First-principles data

crystal  symmetry  case  theory  result
NaGaSi2O6  I41/a  -  r2SCAN  formation energy -2.65 eV per atom
monoclinic Zn24S23  Pm  neutral V_Zn  LDA  change of the net moment by a vacancy 0.00 μB